Calculated properties

polar orthorhombic ZrO₂ (space group 29) with cation-site Ba at 6.25% and compensating O vacancies on 3.12% of the O sublattice, (111) thin film, in-plane biaxial strain +2%, one Zr₃₀Ba₂O₆₂ quasirandom supercell, homogeneous ferroelectric switching along the Pbcm path in which O²⁻ penetrates the cation planes
functional: r2SCAN+rVV10
remark: this method missed its lab check; the polar phase is strongly distorted; real films switch at far lower fields
Ec (intrinsic, max. path slope, forward): 14.0 MV/cm
homogeneous-switching coercive field from the path's steepest slope, backward: 13.9 MV/cm

ordered Mg₀.₅Zn₀.₅O (Pmc2₁, No. 26), Sn on the Mg site, ordered phase of the alloy
functional: r2SCAN with HSE06 band edges
remark: an unsure finite-size correction; a charge may not be stable
zero-phonon line (ZPL) for hole capture at q = +1: 2.71 eV
lattice relaxation energy for hole capture by the +1 charge state: 0.71 eV
average phonon energy for hole capture in charge state +1: 68 meV
Huang–Rhys factor S (lower bound, hole capture, q = +1): 10.5
classical activation energy for non-radiative capture of a hole by the defect with charge +1: 1.40 eV
full width at half maximum of the emission band at 300 K for hole capture at charge +1: 0.56 eV

amorphous HfO₂ film on amorphous SiO₂, Hf atom (bonded to 6 O at 1.95 to 2.42 Å; bonded to the added O; 1.0 Å into the amorphous HfO2 from the interface) at interstitial O (charge +1; spin moment 1 μB; 0.6 Å into the amorphous HfO2 from the interface) in a stack
functional: HSE06 ΔSCF
remark: atoms' shifts narrowly missed their lab check; one small model of the interface; the mean of any spin-split line; a lower structure may be missing; the frozen core made Hf's shifts 21% too large in test molecules
Hf 4f chemical shift relative to the same atom in the absence of the defect: 0.52 eV

reaction Ti(CH3)Cl3* → TiCl3* + CH3* on Al-terminated γ-TiAl(110) precovered with 17.5 Al per nm², in-plane cell area 1.37 nm²
functional: harmonic transition-state theory on optB88-vdW//rev-vdW-DF2
remark: the same calculation in rev-vdW-DF2 missed its lab check on clean surfaces' barriers; the path may rise further; only an estimate, as no saddle converged; may be too fast, as any rise to the separated fragments isn't counted
lg(k_fwd/s⁻¹) at 200 °C: 11.4
lg(k_fwd/s⁻¹) at 300 °C: 11.6
lg(k_fwd/s⁻¹) at 400 °C: 11.7
reactive sticking coefficient at 300 °C (log10): -0.2

thermal ALD of Ni on an Ni(111) substrate with sequential Ni(CH2CHCH2)Cp and O₃ exposures, Ni(CH2CHCH2)Cp first, doses: 10 Pa for 2 s then 100 Pa for 10 s, with 5 s purges
functional: a mean-field microkinetic model on rev-vdW-DF2 (worse than guessing on published processes)
remark: this model missed its lab check; the growth of metal is probably false, as such processes give oxides; may miss an oxide, with no Hubbard U; the model has no sink for the precursor's carbon, so any that stays limits growth; saturation is unsure, as dense layers rebuild the surface; rests on which adsorbates are assumed to crowd each other; the precursor may go on decomposing, so the real window may end far lower; the film may be impure
onset temperature of the ALD window in a scan from 50 to 400 °C: 225 °C

reaction Hf(CH3O)(MeCp)2(NH3)* → Hf(CH3O)(MeCp)2(NH2)* + H* on Hf/N-terminated HfN(100)
functional: harmonic transition-state theory on rev-vdW-DF2
remark: this method missed its lab check on barriers
lg(k_fwd/s⁻¹) at 200 °C: 8.8
lg(k_fwd/s⁻¹) at 300 °C: 9.4
lg(k_fwd/s⁻¹) at 400 °C: 9.9
log10 of the reverse rate constant in s⁻¹ at 300 °C, per site at unit coverages: -5.7

a-InGaZnO (In:Ga:Zn = 3:2:1), O atom (bonded to 2 In and 1 Ga; 3.97 Å from the defect) at an O vacancy (charge +2; the missing O was bonded to 1 In, 1 Ga and 1 Zn; nearest metals In at 2.2 Å, Ga at 2.5 Å, Zn at 2.7 Å, Zn at 2.7 Å and In at 3.5 Å)
functional: r2SCAN meta-GGA
remark: not checked against measurements; a learned potential made the glass; without the cell's charged background, about 0.2 eV higher per unit of positive charge; with the core hole its sign may differ
initial-state O 1s core-level shift (CLS) from the mean O binding energy in the defect-free film: -0.47 eV
initial-state chemical shift of the O 1s XPS binding energy from the same atom's defect-free value: 0.04 eV

a-InGaZnO (In:Ga:Zn = 1:3:6), Ga atom (bonded to 4 O; 3.58 Å from the defect) at an O vacancy (charge +2; the missing O was bonded to 4 Zn; nearest metals Zn at 2.4 Å, Zn at 2.8 Å, Zn at 3.0 Å, Zn at 3.1 Å and Ga at 3.6 Å)
functional: LAK on r2SCAN geometries
remark: such values missed their lab check; a learned potential made the glass; includes a lasting rearrangement of the glass
NQCC C_Q for Ga-71: 17.7 MHz

one Se atom on free-standing 1H-MoS₂ monolayer containing one O_S substitution in the upper S sublayer, permeation TS
functional: HSE06-D3(BJ) on r2SCAN+rVV10 geometries
remark: bonds of the sheet break open; new bonds form within the sheet
calculated occupied–unoccupied gap at the Brillouin-zone centre (81-atom periodic sheet): 0.94 eV

m-ZrO₂, Au on the Zr site, M_tot = 1 μ_B at q = -2, M_tot = 0 μ_B at q = -3, metastable state at q = -2
functional: r2SCAN + one-dimensional multiphonon theory with HSE06 coupling
remark: it has rearranged away from the named sites; one vibration describes it poorly; the host also self-traps holes; other routes probably dominate; near or past the s-wave limit, so it only shows fast capture; depends on where the coupling is taken; such values missed their lab check badly, and real capture can be far faster
direct multiphonon hole capture cross-section at 300 K, charge state -3: 7e-14 cm²

interstitial H near the interface of monoclinic ZrO2(001) on amorphous SiO2, 1.5 Å into the amorphous SiO2 from interface 1, bonded to 1 O at charge +1, bonded to 1 Si at charge -1, Fermi level at the VBM of monoclinic ZrO2, against H2 molecules
functional: r2SCAN meta-GGA
remark: one site in one model; includes a wider rearrangement of the stack; not checked against measurements
formation energy (q = -1): 3.92 eV

vapor-phase conversion of Al(C₂H₅)₂Cl and Zn(C₂H₅)₂ into Al(C₂H₅)₃ and Zn(C₂H₅)Cl by exchange of ligands
functional: transition-state theory with Eckart tunneling on r2SCAN-D4//ωB97X-D3(BJ)
remark: not checked against measurements; overstated, as the saddle lies below the reactants
log₁₀ of the rate coefficient in cm³ molecule⁻¹ s⁻¹ at 100 °C in the high-pressure limit: -13.9
log₁₀ of the rate coefficient in cm³ molecule⁻¹ s⁻¹ at 200 °C in the high-pressure limit: -14.3
log₁₀ of the rate coefficient in cm³ molecule⁻¹ s⁻¹ at 300 °C in the high-pressure limit: -14.5
log₁₀ of the rate coefficient in cm³ molecule⁻¹ s⁻¹ at 400 °C in the high-pressure limit: -14.7